crystal & space group & system & theory & remark & mean electron mass [m_e] \\
\hline
Mg2HfGeO6 & Cm & - & DFT-PBE & - & 0.38 \\
Bi$_{3}$TlK$_{2}$S$_{6}$ & #12 & - & DFT-r2SCAN & - & 0.28 \\
InSbSeTe$_{2}$ & #160 & free-standing 2D crystal, 1L & PBE+D3(BJ) & doubtful: the gap is so narrow that the bands may be inverted & 0.25 \\
Ti4PdPt3Si4 & P-43m & - & DFT-r2SCAN & - & 0.55 \\
ZrGeSi$_{4}$N$_{8}$ & #6 & - & GFN1-xTB (tight binding) & doubtful & 3.40 \\
Rb$_{4}$HCl$_{3}$ & #123 & - & DFT-PBEsol & - & 0.50 \\
Al$_{4}$GaAs$_{3}$Sb$_{2}$ & #160 & - & DFT (LDA) & doubtful: the gap is so narrow that the bands may be inverted & 0.06 \\
Ga3AlAs4 & Pm & - & DFT-PBE & - & 0.05 \\
Cd$_{4}$ZnMgO$_{6}$ & #156 & - & DFT-r2SCAN & - & 0.13 \\
InTe & #160 & free-standing 2D crystal, 1L & vdW-DF-cx & doubtful & 0.15 \\
Al3PSbAs & Cm & - & DFT-r2SCAN & doubtful & 0.33 \\
GaAl$_{2}$As$_{3}$ & #9 & - & LAK & doubtful & 0.36 \\
WSSe & P3m1 & sheet, 1 layer & DFT-PBE & - & 0.32 \\
ordered Mg$_{0.5}$Zn$_{0.5}$Se & #166 & - & revPBE+D3(BJ) & - & 0.22 \\
β-V$_{2}$O$_{5}$ & - & - & PBE+D3(BJ) & doubtful & 1.05 \\
CdI$_{2}$ & #160 & free-standing 2D crystal, 1L & PBE+D3(BJ) & - & 0.47 \\
GaAl$_{2}$In$_{3}$Se$_{6}$ & - & free-standing 2D crystal & revTPSS & doubtful & 0.64 \\
In$_{3}$ScO$_{6}$ & #146 & - & DFT-PBE & - & 0.26 \\
ScLaBiFeO6 & R3 & - & PBE+U & not the ground state; doubtful & 2.71 \\
Sn$_{2}$Ge$_{2}$Se$_{3}$Te & #6 & - & DFT-PBEsol & - & 0.34 \\
Ga$_{6}$P$_{5}$As & #5 & - & DFT-PBEsol & - & 0.09 \\
In$_{6}$Te$_{2}$Se$_{3}$S & #8 & - & PBE+D3(BJ) & doubtful & 0.17 \\
BaCaW2O8 & I-4 & - & optB86b-vdW & doubtful & 2.11 \\
In$_{3}$AlP$_{2}$As$_{2}$ & #1 & - & DFT-r2SCAN & - & 0.08 \\